{"formula": "amorphous Al2O3 with 7.2 OH per nm²", "case": "reaction Mo(CO)6 → Mo(CO)5* + CO at a full inhibitor layer of acetylacetone (enol) (bound by Hacac + OH* → C5H7O2* + H2O; 3.6 per nm²), less one molecule per cell,, 1.11 nm² cell", "xc": "r2SCAN+rVV10", "remark": "one patch of a glass that a learned potential made; the slab has a lower form", "TS bond length of the reacting Mo–O pair [Å]": 2.83, "TS bond length of the reacting Mo–C pair [Å]": 3.00}
{"formula": "OH-terminated amorphous SiO₂ (4.1 OH nm⁻²)", "case": "reaction Mo(CO)6 → Mo(CO)5* + CO at a full inhibitor layer of HCOOH (bound by HCOOH + OH* → CHO2* + H2O; 4.1 per nm²), less one molecule per cell,, 1.45 nm² supercell", "xc": "r2SCAN+rVV10", "remark": "one patch of a glass that a learned potential made; the slab has a lower form", "TS bond length of the reacting Mo–O pair [Å]": 3.02, "TS bond length of the reacting Mo–C pair [Å]": 3.16}